Within LDA, a (0001)-oriented dhcp aluminium surface (film 11.8 angstroms in thickness) is found to have an electronic DOS in a window of about ±0.2 eV centered on the Fermi energy of 0.480 states/eV per atom.

Within PBE, tetragonal CaSnO2 (P4mm, tetragonal) is found to have a volume per atom of 18.7 Å^3/atom.

In experiments on HfC (Fm-3m), the work function is 4 eV. a (001)-oriented rocksalt hafnium(IV) carbide surface (film 11.6 angstroms in thickness) was studied in PBE, where its work function equals 4.14 eV.

F substituting for O (site 3 of 4) in CsHSO4 (P21/c) (1 in 16) was studied in mBJ (remark: doubtful), where its calculated width of the largest electronic gap close to EF equals 4.975 eV.

Within SevenNet-l3i5 (machine-learned potential), NaLiB2O4 (Pc) (remark: doubtful: the cell and its end members may not have kept one structure) is found to have an excess enthalpy over a mechanical mixture of P21/c LiBO2 and P21/c NaBO2 of 28.02 meV atom⁻¹.

Within PBEsol, the (11-20) surface of Ni2AsBi (P-6m2) (7.6 Å film) is found to have a surface energy of 0.93 J m-2.

Within HSE06@PBE, orthorhombic MgAl2O4 (magnesium aluminium oxide) (Imma, orthorhombic) is found to have a calculated width of the largest electronic gap close to EF of 6.587 eV and a calculated highest occupied to lowest unoccupied eigenvalue gap of 6.587 eV.

A neutral vacancy on the tantalum sublattice in monoclinic AlTaO4 (aluminum orthotantalate) (P2/c, monoclinic) (24-site supercell) was studied in r2SCAN, where its cell spin magnetic moment equals 5 μ_B and its maximum local spin moment equals 0.767 μ_B.

Within MACE-MPA-0 (machine-learned potential), orthorhombic CoNiSi2 (Pmn2_1, orthorhombic) is found to have a volume per atom of 11.8 Å^3/atom.

Within r2SCAN, a nanosheet of rhombohedral WSTe (R3m, rhombohedral) (4L) (remark: doubtful) is found to have a work function of 5.85 eV.

A (001)-oriented surface of cubic Pb (elemental lead) (Fm-3m, cubic) (film 14.8 angstroms in thickness) was studied in PW91 (remark: doubtful: the k-mesh, or the interpolation on it, may be too coarse), where its electronic DOS in a window of about ±0.2 eV centered on the Fermi energy equals 0.469 states/eV per atom.

A nanosheet of monoclinic Hf2ZrSe3Te3 (Cm, monoclinic) (2L) was studied in PBE+D3(BJ), where its average nearest-neighbor distance ⟨dNN⟩ equals 2.731 Å, its thickness between the outermost atoms equals 10.17 Å and its mean interlayer d-spacing equals 6.477 Å.

Within WC, WTiN2 (P-3m1) is found to have an electronic DOS in a window of about ±0.2 eV centered on the Fermi energy of 0.223 states/eV per atom and a ⟨vF⟩ of 4.128 10⁵ m/s.

A (111)-oriented surface of vacancy-ordered double perovskite rubidium hexabromostannate(IV) (film 18.4 angstroms in thickness) was studied in WC, where its ionization energy equals 6.19 eV.

A nanosheet of triclinic TlInAl2Br8 (P-1, triclinic) (2L) was studied in rev-vdW-DF2, where its ionization energy equals 6.37 eV.

A neutral Y-on-Al antisite in YAlSi (Cmcm) (36-atom cell, from the pure elements) was studied in PBEsol (remark: doubtful: it includes the strain energy of another functional's geometry), where its formation energy equals 0.93 eV.